DFT results

When the (Hf_Al + V_Al) complex in α-Al2O3 (R-3c, rhombohedral) (charge -1, spin 1/2, about C1 symmetry, nucleus: Al with 6 O at 1.88 to 1.94 Å, part of the defect, 3.66 Å from the atom with the most spin) is calculated with r2SCAN on HSE06 geometries, the quadrupole coupling eQVzz/h of ²⁷Al is 3.77 MHz and the net spin on the atom (in its Voronoi cell) is 0.000 electrons.
We ran hybrid DFT (HSE06) on vanadium on the Al site in aluminum nitride (AlN) (charge -1, spin 3/2, about C1 symmetry, nucleus: Al with 4 N at 1.83 to 1.91 Å, 3.11 Å from the atom with the most spin) and found that its quadrupole coupling eQVzz/h of ²⁷Al is -5.34 MHz, its field-gradient asymmetry η is 0.23, its net spin on the atom (in its Voronoi cell) is 0.029 electrons, its net s spin on the atom (in its PAW sphere) is 0.002 electrons, its net p spin on the atom (in its PAW sphere) is 0.004 electrons and its net d spin on the atom (in its PAW sphere) is 0.004 electrons.